First-principles data

| Crystal | Space group | Case | Method | Remark | Result | lab value |
|---|---|---|---|---|---|---|
| GaNi₂Pd₈ | C2/m | - | vdW-DF | - | density of states within about 0.4 eV of the Fermi level 1.187 states/eV per atom; spin polarisation near the Fermi level -37.36 %; largest spin moment on one atom 0.801 μB | - |
| C₄H₅BrAtN₃ | P1̄ | - | rVV10 | - | shear modulus (Hill average) 5.47 GPa; Young's modulus (Hill average) 14.53 GPa; Poisson's ratio (Hill average) 0.328 | - |
| CdGeO3 | R-3c | at 20 GPa | GGA-PBEsol | - | mean electron mass 0.22 m_e | - |
| UAg2Si2 | I4/mmm | - | GGA-PBEsol | - | density 9.607 g/cm³; mean distance to the nearest neighbour 2.551 Å; lattice constant a 4.014 Å; lattice constant c 10.94 Å; mean distance from the Ag site to its 4 nearest neighbours 2.562 Å | - |
| perovskite strontium ferrate(IV) | - | ε_biax = +2% in the (001) plane | WC | - | density of states within about 0.2 eV of the Fermi level 0.216 states/eV per atom; spin polarisation near the Fermi level -21.68 %; largest spin moment on one atom 2.930 μB | unstrained SrFeO3 (cubic perovskite, Pm-3m): ordered moment = 2.7 μB (for Fe, spiral order, near-stoichiometric oxygen) |
| CaNO₂Ta | I4/mcm | - | GAM | - | energy of formation -1.86 eV/atom | - |
| MgSe₆Zn₅ | R3 | constrained to the MgCd₅Se₆ lattice | r²SCAN | - | mean distance to the nearest neighbour 2.627 Å; mean distance from the Zn site to its 4 nearest neighbours 2.628 Å | - |
| orthorhombic iridium monosilicide | - | - | r²SCAN | - | longest distance from Ir to its first shell of neighbours 2.555 Å | - |
| Sn₃Y | Cmcm | external pressure of 2 GPa | r²SCAN | - | lattice constant a 4.360 Å; lattice constant b 22.01 Å; lattice constant c 4.329 Å; density 7.117 g/cm³; mean distance to the nearest neighbour 2.955 Å; mean distance from the Sn site to its first shell of neighbours 3.062 Å | - |
| Hg4Se3S | Cc | - | HSE12 | doubtful: the cells may differ in a second way, such as a distortion that only some of them made, so their differences needn't come from the stated change | reflectance at 589 nm 24.98 % | - |
| CrCsP₂S₇ | C2 | - | r²SCAN+rVV10 | doubtful: it includes the strain energy of another functional's geometry | energy of formation -0.80 eV/atom | - |
| cadmium oxide | Fm3̄m | - | r²SCAN+rVV10 | - | density 8.173 g/cm³; mean distance to the nearest neighbour 2.354 Å; lattice constant a 4.708 Å; mean distance from the Cd site to its 4 nearest neighbours 2.354 Å | density = 8.15 g/cm³ (rock-salt), a = 4.694 Å (NaCl structure, 298 K) |